First-principles data

According to ωB97M-V//ωB97X-D3(BJ), the process SiOFBr(g) + e⁻ → SiOBr(g) + F⁺(g) + 2e⁻ (remark: not checked against measurements) has a thermochemical onset at 0 K of 23.48 eV.

According to PBE0-D3(BJ)//ωB97X-D3(BJ), the gas-phase ion-pair formation e⁻ + EtOH → CH3CHOH⁺ + H⁻ + e⁻ (parent molecule: ethanol) (remark: not checked against measurements) has a thermochemical onset at 0 K of 9.98 eV.

According to B2GP-PLYP-D3(BJ)//ωB97X-D3(BJ), the gas-phase dissociative ionization e⁻ + ReO2(OMe) → ReO(OMe) + O⁺ + 2 e⁻ (remark: not checked against measurements) has a thermochemical onset at 0 K of 20.82 eV.

At the ωB97M-V//ωB97X-D3(BJ) level, the gas-phase dissociative electron attachment e⁻ + Mo(cod)(CO)2 → Mo(CO)2⁻ + cod (cod: 1,5-cyclooctadiene) (remark: not checked against measurements) shows a thermochemical onset at 0 K of 1.76 eV.

At the CCSD(T)//ωB97X-D3(BJ) level, electron-impact cracking of WO2Cl gas to WOCl⁺ + O + 2e⁻ (remark: not checked against measurements; some of this molecule's thresholds have a large triples correction) shows a thermochemical onset at 0 K of 15.64 eV.

According to B2GP-PLYP-D3(BJ)//ωB97X-D3(BJ), the polar dissociation of an isolated IrFCl3 molecule to IrCl3⁺ and F⁻ by electron impact (remark: not checked against measurements; a ground state's spin is unsure) has a thermochemical onset at 0 K of 9.02 eV.

According to ωB97M-V//ωB97X-D3(BJ), the gas-phase ion-pair formation e⁻ + MoOCl(OiPr) → MoOCl⁻ + OiPr⁺ (rearranged) + e⁻ (remark: not checked against measurements; a ground state's spin is unsure) has a thermochemical onset at 0 K of 8.22 eV.

According to r²SCAN-D4//ωB97X-D3(BJ), the process CF3NF2(g) + e⁻ → NF2CF2(g) + F⁺(g) + 2e⁻ (parent molecule: pentafluoromethylamine) has a thermochemical onset at 0 K of 22.75 eV.

According to ωB97M-V//ωB97X-D3(BJ), the gas-phase ion-pair formation e⁻ + WOF4(NHMe2) → WOF3(NHMe2)⁺ + F⁻ + e⁻ (remark: not checked against measurements) has a thermochemical onset at 0 K of 8.83 eV.

According to PBE0-D3(BJ)//ωB97X-D3(BJ), electron-impact cracking of MoF4(NH2) gas to MoF3(NH2)⁺ + F + 2e⁻ (remark: not checked against measurements) has a thermochemical onset at 0 K of 12.63 eV.

At the r²SCAN-D4//ωB97X-D3(BJ) level, the gas-phase dissociative electron attachment e⁻ + Ge(OMe)2 → Ge(OMe)⁻ + OCH3 (remark: not checked against measurements) shows a thermochemical onset at 0 K of 2.96 eV.

According to r²SCAN-D4//ωB97X-D3(BJ), the gas-phase dissociative ionization e⁻ + CH2FCH=CH2 → CH2FCHCH⁺ (rearranged) + H + 2 e⁻ (parent molecule: 3-fluoropropene) has a thermochemical onset at 0 K of 12.49 eV.

At the CCSD(T)//ωB97X-D3(BJ) level, the reaction ReO3(NH2)(g) + e⁻ → ReO3⁺(g) + NH2(g) + 2e⁻ (remark: not checked against measurements; some of this molecule's thresholds have a large triples correction) shows a thermochemical onset at 0 K of 14.34 eV.

At the r²SCAN-D4//ωB97X-D3(BJ) level, the electron-attachment-induced fragmentation of vapor-phase TaO2Br into TaO2⁻ and neutral Br (remark: not checked against measurements) shows a thermochemical onset at 0 K of 2.05 eV.

At the PBE0-D3(BJ)//ωB97X-D3(BJ) level, the polar dissociation of an isolated SiFBrI molecule to SiFBr⁺ and I⁻ by electron impact (remark: not checked against measurements) shows a thermochemical onset at 0 K of 8.30 eV.

According to r²SCAN-D4//ωB97X-D3(BJ), the gas-phase dissociative electron attachment e⁻ + IrCp(CO)(NMe3) → IrCp(CO)⁻ + NMe3 (remark: not checked against measurements) has a thermochemical onset at 0 K of 0.00 eV.

At the B2GP-PLYP-D3(BJ)//ωB97X-D3(BJ) level, the gas-phase dissociative electron attachment e⁻ + IrMeCl2 → IrMeCl⁻ (rearranged) + Cl (remark: not checked against measurements; a ground state's spin is unsure) shows a thermochemical onset at 0 K of 0.91 eV.

According to PBE0-D3(BJ)//ωB97X-D3(BJ), the gas-phase dissociative electron attachment e⁻ + Nb(NtBu)Br2 → NbBr2⁻ + NtBu (remark: not checked against measurements; a ground state's spin is unsure) has a thermochemical onset at 0 K of 3.56 eV.

At the PBE0-D3(BJ)//ωB97X-D3(BJ) level, the electron-attachment-induced fragmentation of vapor-phase ZrCl4 into ZrCl3⁻ and neutral Cl (remark: not checked against measurements; a ground state's spin is unsure) shows a thermochemical onset at 0 K of 3.57 eV.

At the r²SCAN-D4//ωB97X-D3(BJ) level, the gas-phase dissociative electron attachment e⁻ + HfCp2(OMe)2 → HfCp(OMe)2⁻ + Cp (remark: not checked against measurements) shows a thermochemical onset at 0 K of 3.46 eV.

At the ωB97M-V//ωB97X-D3(BJ) level, the gas-phase DEA reaction MoCl2(CO) + e⁻ → MoCl(CO) + Cl⁻ (remark: not checked against measurements; a ground state's spin is unsure) shows a thermochemical onset at 0 K of 0.00 eV.

At the r²SCAN-D4//ωB97X-D3(BJ) level, the gas-phase dissociative electron attachment e⁻ + Nb(NMe2)4 → Nb(NMe2)3⁻ + NMe2 (remark: not checked against measurements; a ground state's spin is unsure) shows a thermochemical onset at 0 K of 3.10 eV.

At the ωB97M-V//ωB97X-D3(BJ) level, the gas-phase ion-pair formation e⁻ + BF3(PMe3) → BF3⁻ + PMe3⁺ + e⁻ (remark: not checked against measurements) shows a thermochemical onset at 0 K of 9.02 eV.

According to B2GP-PLYP-D3(BJ)//ωB97X-D3(BJ), the gas-phase dissociative ionization e⁻ + dmp → (CH3)2NCH2CHCH2 + H⁺ + 2 e⁻ (parent molecule: 3-dimethylaminopropyl radical) (remark: not checked against measurements) has a thermochemical onset at 0 K of 14.95 eV.